First-principles data

r2SCAN on HSE06 geometries run on InP, In_P, charge +3, spin 1/2, about Cs symmetry, nucleus: In with 3 In at 2.87 to 3.06 Å and 2 P at 3.00 to 3.30 Å, part of the defect and with the most spin (remark: this charge is never the stable one; the isotropic part lacks core polarization; in a test radical the isotropic part was over 25% off the all-electron value) finished: isotropic hyperfine coupling constant a_iso for ¹¹⁵In = -485 MHz, b(¹¹⁵In) (A∥ = a + 2b) = 145 MHz
r2SCAN on HSE06 geometries run on bixbyite In2O3 (Ia-3), Mg on In's site next to Sn on In's site, charge +1, spin 1/2, on the In site with 6 O at a mean 2.18 Å and the In site with 6 O at a mean 2.19 Å, about C1 symmetry, nucleus: In with 6 O at 2.13 to 2.27 Å, 4.64 Å from the atom with the most spin (remark: the isotropic part lacks core polarization) finished: isotropic hyperfine coupling constant a_iso for ¹¹⁵In = -93.9 MHz, b(¹¹⁵In) (A∥ = a + 2b) = 4.33 MHz